| crystal | symmetry | theory | bulk modulus B [GPa] |
|---|---|---|---|
| TaCu3 | No. 187 | PBEsol | 161 |